Calculated properties

| compound | space group | case | functional | result |
|---|---|---|---|---|
| Mg3ZnO4 | C2/m | - | PBEsol | static dielectric constant 12.7 |
| HfZrMoN3 | P3m1, no. 156 | biaxial ε_∥ = -1.2%, (0001) plane | optB88-vdW | mean density of states in a window of roughly ±0.4 eV centred on E_F 0.407 states/eV per atom |